{"formula": "Ca3MgTe4", "sg": "Pm-3m", "xc": "DFT (LDA)", "remark": "doubtful: it includes the strain energy of another functional's geometry", "CaTe–MgTe mixing energy (Fm-3m endmembers as reference) [meV atom⁻¹]": 30.25}
{"formula": "CaMg3Te4", "sg": "Pm-3m", "xc": "optB88-vdW", "CaTe–MgTe mixing energy (Fm-3m endmembers as reference) [meV atom⁻¹]": 33.19}